{"formula": "rock-salt TiC", "xc": "DFT (r2SCAN)", "mean phonon frequency (Ti) [cm-1]": 309, "mean phonon frequency (C) [cm-1]": 591}
{"formula": "Ag2Bi2Al2S3Cl8", "sg": "P-62c", "xc": "r²SCAN+rVV10", "mean phonon frequency (Ag) [cm-1]": 76, "mean phonon frequency (Bi) [cm-1]": 78, "mean phonon frequency (Al) [cm-1]": 360, "mean phonon frequency (S) [cm-1]": 262, "mean phonon frequency (Cl) [cm-1]": 158}
{"formula": "monoclinic PdH2S4O14", "sg": "P21/c, monoclinic", "xc": "r²SCAN+rVV10", "mean phonon frequency (Pd) [cm-1]": 149, "mean phonon frequency (H) [cm-1]": 1543, "mean phonon frequency (S) [cm-1]": 661, "mean phonon frequency (O) [cm-1]": 519}
{"formula": "tetragonal calcium lanthanum selenide CaLa2Se4", "sg": "I-42d, tetragonal", "xc": "r²SCAN+rVV10", "mean phonon frequency (Ca) [cm-1]": 151, "mean phonon frequency (La) [cm-1]": 108, "mean phonon frequency (Se) [cm-1]": 131}
{"formula": "tetragonal SrCaFe2As2F2", "sg": "P4mm, tetragonal", "xc": "DFT (r2SCAN)", "mean phonon frequency (Sr) [cm-1]": 133, "mean phonon frequency (Ca) [cm-1]": 180, "mean phonon frequency (Fe) [cm-1]": 189, "mean phonon frequency (As) [cm-1]": 165, "mean phonon frequency (F) [cm-1]": 258}
{"formula": "CoTeSe2", "sg": "P21/m", "xc": "r²SCAN+rVV10", "mean phonon frequency (Co) [cm-1]": 205, "mean phonon frequency (Te) [cm-1]": 89, "mean phonon frequency (Se) [cm-1]": 153}
{"formula": "trigonal strontium aluminum titanium oxide Sr3Al2TiO9", "sg": "P-3m1, trigonal", "xc": "DFT (r2SCAN)", "mean phonon frequency [cm-1]": 326, "Debye temperature of the mean phonon frequency [K]": 626, "widest phonon gap [cm-1]": 49, "zero point energy [meV/atom]": 60.7, "isochoric specific heat at 298 K [J/(g K)]": 0.588}
{"formula": "orthorhombic aluminum vanadium molybdenum oxide AlVMoO7", "sg": "Pnma, orthorhombic", "xc": "DFT (r2SCAN)", "mean phonon frequency (Al) [cm-1]": 408, "mean phonon frequency (V) [cm-1]": 387, "mean phonon frequency (Mo) [cm-1]": 319, "mean phonon frequency (O) [cm-1]": 465}